Q: What does r²SCAN give for Sr3Mg2 in P4/mbm?
A: The near-Fermi-level density of states (DOS, window half-width ≈ 0.4 eV) is 1.008 states/eV per atom.